With PBEsol on r2SCAN geometries, we obtain for a Pd interstitial (Pd_{i}) in tantalum(III) nitride (TaN) (P-6m2, hexagonal) (remark: not checked against measurements; it pushes an atom of N off its site) a heat of solution of Pd from bulk palladium of 11.98 eV.
With HSE06 on r2SCAN geometries, we obtain for a Ga atom (bonded to 6 O at 1.93 to 2.04 Å) in non-crystalline In-Ga oxide of metal composition In:Ga = 1:5 (quenched, defect-free, sample ID 7) (remark: such values missed their lab check; a learned potential made the glass) a gallium-71 quadrupolar coupling C_Q of -4.1 MHz.
With PBE0-D3(BJ) on r2SCAN+rVV10 geometries, we obtain for the reaction Si-O + HCl → Si-Cl + H-O of one molecule with one Si-O bond in vitreous Al2SiO5 (at a single typical bond 1.59 Å long, where the attacked silicon has 4 Si–O bonds and the leaving oxygen has 1 O–Si and 1 O–Al bonds 143° apart) (remark: a learned potential made the glass; the molecule splits at another bond first) a calculated HOMO–LUMO gap of the product cell at Γ of 6.20 eV.
Calculations on wurtzite ZnO with In on 8.33% of the cation sites and compensating vacancies on 4.17% of the cation sites (stress-free, one quasi-random Zn42In4O48 cell, lowest unconstrained path found for polarization reversal in 48 formula units) with LDA (remark: not checked against measurements) yield a polarization switching barrier of 46.7 meV per formula unit.